## one Si atom on suspended graphene with a hexavacancy whose 6 rim carbons are each passivated by one F, at the transition state for permeation
r2SCAN+rVV10 results
largest harmonic wavenumber from the guest-only partial Hessian (sheet frozen): 427 cm^-1
harmonic wavenumber ν̃ of the 2nd highest guest mode (rigid membrane): 301 cm^-1
harmonic frequency of the adsorbate's 3rd highest mode (substrate held fixed): 205 cm^-1

## one Br atom on free-standing graphene with a Stone-Wales defect, where it lands
r2SCAN+rVV10 results
largest harmonic wavenumber from the guest-only partial Hessian (sheet frozen): 121 cm^-1